compound  system  method  remark  result
c-[C(C)CHCHCHCH]* + O* → c-[C(C)CCHCHCH]* + OH* on Ir(211)  -  harmonic transition-state theory on rev-vdW-DF2  this method missed its lab check on barriers; the barrier may be too low, as DFT didn't follow the whole path  log10 of the forward rate constant in s⁻¹ (200 °C, per site at unit coverages) -2.9; log10 of the forward rate constant in s⁻¹ (300 °C, per site at unit coverages) -0.1; log10 of the forward rate constant in s⁻¹ (400 °C, per site at unit coverages) 1.8; log10 of the backward rate constant in s⁻¹ (300 °C, per site at unit coverages) 2.1
the reaction CH2NC* → CH2* + CN* on Ru/Si-terminated CsCl-type RuSi(110)  -  harmonic transition-state theory on r²SCAN+rVV10//rev-vdW-DF2  the same calculation in rev-vdW-DF2 missed its lab check on barriers  log10 of the forward rate constant in s⁻¹ (200 °C) 3.5; log10 of the forward rate constant in s⁻¹ (300 °C) 5.2; log10 of the forward rate constant in s⁻¹ (400 °C) 6.5; log10 of the backward rate constant in s⁻¹ (300 °C, per site at unit coverages) 5.6
Rh(CH2CHCH2)(a) → Rh(CH2CHCH)(a) + H(a) on RhAl(110)-Al/Rh  -  harmonic transition-state theory on RPBE//rev-vdW-DF2  -  log10 of the forward rate constant in s⁻¹ (200 °C) 3.1; log10 of the forward rate constant in s⁻¹ (300 °C) 4.7; log10 of the forward rate constant in s⁻¹ (400 °C) 5.9; log10 of the backward rate constant in s⁻¹ (300 °C, per site at unit coverages) 8.6
conversion of adsorbed N2H4 and adsorbed chlorine into adsorbed NH2NH and adsorbed HCl on Cu(111)  -  harmonic transition-state theory on RPBE//rev-vdW-DF2  a lower minimum lies just before the saddle  log10 of the forward rate constant in s⁻¹ (200 °C, per site at unit coverages) -0.2; log10 of the forward rate constant in s⁻¹ (300 °C, per site at unit coverages) 1.9; log10 of the forward rate constant in s⁻¹ (400 °C, per site at unit coverages) 3.3
B2* → 2 B* on the Al-terminated (110) surface of Al3Ta  -  harmonic transition-state theory on optB88-vdW//rev-vdW-DF2  the same calculation in rev-vdW-DF2 missed its lab check on barriers  log10 of the forward rate constant in s⁻¹ (200 °C) -9.0; log10 of the forward rate constant in s⁻¹ (300 °C) -5.1; log10 of the forward rate constant in s⁻¹ (400 °C) -2.3; log10 of the backward rate constant in s⁻¹ (300 °C, per site at unit coverages) 9.0
reaction Ru(dmbd)(CO)3* → Ru(CO)3* + dmbd* on Ru(0001) precovered with 7.5 O per nm²  1.59 nm² cell, dmbd: 2,3-dimethylbutadiene  harmonic transition-state theory on r²SCAN+rVV10//rev-vdW-DF2  the same calculation in rev-vdW-DF2 missed its lab check on clean surfaces' barriers; an adsorbed state may be short-lived; a lower path may have been missed; only an estimate, as no saddle converged; may be too fast, as any rise to the separated fragments isn't counted  log10 of the forward rate constant in s⁻¹ (200 °C) -4.8; log10 of the forward rate constant in s⁻¹ (300 °C) -1.2; log10 of the forward rate constant in s⁻¹ (400 °C) 1.3
SiF2I2(a) → SiFI2(a) + F(a) on the Si-terminated (111) face of CoSi2  -  harmonic transition-state theory on r²SCAN+rVV10//rev-vdW-DF2  the same calculation in rev-vdW-DF2 missed its lab check on barriers; the path may rise further; only an estimate, as no saddle converged  log10 of the forward rate constant in s⁻¹ (200 °C) 2.2; log10 of the forward rate constant in s⁻¹ (300 °C) 4.0; log10 of the forward rate constant in s⁻¹ (400 °C) 5.3; log10 of the backward rate constant in s⁻¹ (300 °C, per site at unit coverages) -3.0; log10 of the reaction probability per collision from the gas (300 °C) -9.1
reaction Rh(acac)(cod)* → Rh(cod)* + acac* on Rh(111) precovered with 5.1 H per nm²  1.57 nm² cell, acac: acetylacetonate, cod: 1,5-cyclooctadiene  harmonic transition-state theory on rev-vdW-DF2  this method missed its lab check on clean surfaces' barriers; DFT didn't follow the whole path; an earlier saddle may be higher; may be too fast, as any rise to the separated fragments isn't counted  log10 of the forward rate constant in s⁻¹ (200 °C) 10.1; log10 of the forward rate constant in s⁻¹ (300 °C) 10.7; log10 of the forward rate constant in s⁻¹ (400 °C) 11.2; log10 of the reaction probability per collision from the gas (300 °C, if the layer doesn't block it) 0.0
the reaction Ta(NH3)F4* → Ta(NH3)F3* + F* on N-terminated ε-TaN(10-11)  -  harmonic transition-state theory on rev-vdW-DF2  this method missed its lab check on barriers; the barrier may be too low, as DFT didn't follow the whole path  log10 of the forward rate constant in s⁻¹ (200 °C) 10.4; log10 of the forward rate constant in s⁻¹ (300 °C) 10.8; log10 of the forward rate constant in s⁻¹ (400 °C) 11.1; log10 of the backward rate constant in s⁻¹ (300 °C, per site at unit coverages) 6.1
reaction Ni(dmap)* → Ni* + dmap* on Ni-terminated δ-Ni2Si(100) (axes b < a < c)  dmap: 1-dimethylamino-2-propoxide  harmonic transition-state theory on rev-vdW-DF2  this method missed its lab check on barriers  log10 of the forward rate constant in s⁻¹ (200 °C) 0.4; log10 of the forward rate constant in s⁻¹ (300 °C) 2.7; log10 of the forward rate constant in s⁻¹ (400 °C) 4.4; log10 of the backward rate constant in s⁻¹ (300 °C, per site at unit coverages) 2.1
reaction Mo((CH3)3CN)2(N(CH3)2)2* → Mo((CH3)3CN)2(CH3NCH2)(N(CH3)2)* + H* on Mo(110) precovered with 9.1 NH per nm²  periodic surface cell of 1.75 square nanometres  harmonic transition-state theory on RPBE//rev-vdW-DF2  it may split as it lands; the layer rearranges into a higher form than its reference, and a lower one may exist; may be too fast, as any rise to the separated fragments isn't counted; the reactant is unbound in this method, so this means little  log10 of the forward rate constant in s⁻¹ (200 °C) -39.8; log10 of the forward rate constant in s⁻¹ (300 °C) -31.9; log10 of the forward rate constant in s⁻¹ (400 °C) -26.3
NH(a) → H(a) + N(a) dissociation step on the W(110) facet  -  harmonic transition-state theory on optB88-vdW//rev-vdW-DF2  the same calculation in rev-vdW-DF2 missed its lab check on barriers  log10 of the forward rate constant in s⁻¹ (200 °C) 1.2; log10 of the forward rate constant in s⁻¹ (300 °C) 3.3; log10 of the forward rate constant in s⁻¹ (400 °C) 4.8; log10 of the backward rate constant in s⁻¹ (300 °C, per site at unit coverages) 0.5
reaction Ti(CH3)(Cp)* → Ti(Cp)* + CH3* on N/Ti-terminated TiN(100)  -  harmonic transition-state theory on RPBE//rev-vdW-DF2  the saddle has no imaginary mode on a rigid slab  log10 of the forward rate constant in s⁻¹ (200 °C) 2.3; log10 of the forward rate constant in s⁻¹ (300 °C) 4.2; log10 of the forward rate constant in s⁻¹ (400 °C) 5.6; log10 of the backward rate constant in s⁻¹ (300 °C, per site at unit coverages) 8.5
splitting of surface-bound SiH3Cl into adsorbed SiH2Cl and one hydrogen adatom on the silicon-terminated (112) face of tetragonal MoSi2 precovered with 14.5 fluorine atoms per square nanometer  periodic surface cell of 1.24 square nanometres  harmonic transition-state theory on r²SCAN+rVV10//rev-vdW-DF2  the same calculation in rev-vdW-DF2 missed its lab check on clean surfaces' barriers; the surface itself rearranges; the layer has a lower arrangement that the search missed; the layer rearranges into a higher form than its reference, and a lower one may exist; may include a further rebuilding of the surface  log10 of the forward rate constant in s⁻¹ (200 °C) -2.7; log10 of the forward rate constant in s⁻¹ (300 °C) -0.1; log10 of the forward rate constant in s⁻¹ (400 °C) 1.7
breakdown of CHCC already adsorbed on Al/Ni-terminated NiAl(110) into CH* and C2*  -  harmonic transition-state theory on optB88-vdW//rev-vdW-DF2  the same calculation in rev-vdW-DF2 missed its lab check on barriers  log10 of the forward rate constant in s⁻¹ (200 °C) -1.1; log10 of the forward rate constant in s⁻¹ (300 °C) 1.3; log10 of the forward rate constant in s⁻¹ (400 °C) 3.0; log10 of the backward rate constant in s⁻¹ (300 °C, per site at unit coverages) 1.1
CH3CCHC(CH2)O(a) → CH3CCHCCH2(a) + O(a) on the Si-terminated (111) face of NiSi2  -  harmonic transition-state theory on optB88-vdW//rev-vdW-DF2  the same calculation in rev-vdW-DF2 missed its lab check on barriers; the barrier may be too low, as DFT didn't follow the whole path  log10 of the forward rate constant in s⁻¹ (200 °C) 5.0; log10 of the forward rate constant in s⁻¹ (300 °C) 6.5; log10 of the forward rate constant in s⁻¹ (400 °C) 7.6; log10 of the backward rate constant in s⁻¹ (300 °C, per site at unit coverages) 5.8